Calculated properties

| formula | symmetry | system | theory | result |
|---|---|---|---|---|
| (112̄0)-oriented Cr₂C surface | R3̄m, no. 166 | 6.9 Å film | PBEsol | electron work function 4.23 eV |
| Rb4OBr2 | I4/mmm | (100) surface, 8.1 Å film | HSE06 | calculated electronic band gap 1.48 eV |
| CdZn2S3 | P31m | - | PBEsol | ΔEf -0.75 eV per atom |
| Pt2Co5Al7 | P2/m | - | BEEF-vdW | ΔEf -0.68 eV per atom |